Simulation summary

formula, symmetry, case, functional, lowest optical phonon at the zone centre (negative if imaginary) [cm⁻¹]
B₃InP₄, "P4̄3m, No. 215", -, PET-OMAD-S (machine-learned potential), 129.5
zinc germanium nitride, "R3m, No. 160", at 10 GPa, PET-MAD-S 1.6 (machine-learned potential), 130.1
AlCu₂InO₄, "P3̄m1, No. 164", -, SevenNet-l3i5 (machine-learned potential), 54.41
AlN₃ScY, "Imm2, No. 44", -, PBE, -231.8